{"compound": "InGaZnO4 quenched into the amorphous state at 270 K ps⁻¹", "system": "O atom (bonded to 1 In, 1 Ga and 2 Zn; 3.71 Å from the defect) at an O vacancy holding one H (charge -1; as H on metal; the missing O was bonded to 2 In and 1 Ga; nearest metals In at 1.8 Å, Ga at 2.1 Å, In at 2.4 Å, In at 3.5 Å and Ga at 3.5 Å)", "method": "LAK on r²SCAN geometries", "remark": "such values missed their lab check; a learned potential made the glass; it may ionize in a larger cell; metals trap two of the electrons, and in HSE06 such forms are almost never as stable as charge +1; the sign means little, as η is near 1", "¹⁷O quadrupole coupling constant (C_Q) [MHz]": -2.35}